Calculated properties

[r²SCAN+rVV10] orthorhombic barium magnesium antimonide BaMgSb2 (space group Pnma, no. 62), (401) surface: surface formation energy = 0.6 J/m2